Simulation summary

Calculations on rhombohedral Zr2Al4C5 [R-3m] with r²SCAN yield a D_calc of 4.40 g cm⁻³, an E_hull (compound itself excluded from the hull) of 28 meV atom⁻¹, a cohesive energy per atom of 6.31 eV/atom and an electronic DOS g(EF) of 0.17 per eV per atom. Calculations on triclinic NaLiCu2O4 [P-1] with r²SCAN yield a volume of 10.4 Å3/atom. With r²SCAN+rVV10 with independent particles and HSE06's gap, where absorption reaches 1 per μm, we obtain for tetragonal Rb2TeI2Cl4 [I4/mmm] (remark: by direct transitions alone, 0.55 eV above the indirect gap) an optical absorption edge taken at α = 1 μm⁻¹ of 2.66 eV. With r²SCAN, we obtain for MnGeP2 [I-42d] a volume of 20.6 Å3/atom.